Simulation summary

Bi4MnFe3O12 (space group P1) was studied in r2SCAN+U, where its other spins edge below the valence band top equals 0.44 eV and its other spins edge above the conduction band bottom equals 0.75 eV.